Simulation summary

Li2HgCd (Fm-3m)
functional: isotropic Eliashberg theory in r2SCAN
r2SCAN-based critical temperature within the isotropic Migdal–Eliashberg formalism: 1.2 K

TiGa2Si (I4/mmm)
functional: isotropic Eliashberg theory in r2SCAN
r2SCAN-based critical temperature within the isotropic Migdal–Eliashberg formalism: 3.9 K

L12 titanium trialuminide
functional: isotropic Eliashberg theory in r2SCAN
r2SCAN-based critical temperature within the isotropic Migdal–Eliashberg formalism: 0.0 K

ZrAl<sub>2</sub>B<sub>4</sub> (Immm, orthorhombic)
functional: isotropic Eliashberg theory in r2SCAN
r2SCAN-based critical temperature within the isotropic Migdal–Eliashberg formalism: 6.1 K